First-principles data

PBEsol+DMFT run on Ga2 Hf1 Mg2 Rh2 Zr1 in P-4m2, P-4m2 ordered phase, 100% dissimilar pairs finished: largest local d moment surviving at long times in the paramagnet = 0.076 Bohr magnetons, largest instantaneous d-shell magnetic moment = 1.178 Bohr magnetons, quasi-particle mass in units of the bare band mass = 1.051
PBEsol+DMFT run on I6 Nb1 V1 in P-31m finished: largest local d moment surviving at long times in the paramagnet = 2.855 Bohr magnetons, largest instantaneous d-shell magnetic moment = 3.051 Bohr magnetons
PBEsol+DMFT run on Ag1 Cu2 F4 in P-42m, at p = 1 GPa finished: largest local d moment surviving at long times in the paramagnet = 0.001 Bohr magnetons, largest instantaneous d-shell magnetic moment = 0.111 Bohr magnetons, quasi-particle mass in units of the bare band mass = 1.000
PBEsol+DMFT run on Sr2CuPd3P4 in P-4m2, +1.5% biaxial strain in the (001) plane finished: largest local d moment surviving at long times in the paramagnet = 0.033 Bohr magnetons, largest instantaneous d-shell magnetic moment = 0.800 Bohr magnetons, quasi-particle mass in units of the bare band mass = 1.017